Simulation summary

[PET-OMAD-S (machine-learned potential)] Al2 B1 Ga4 Sb7 in R3m: volume = 27.1 Å³ per atom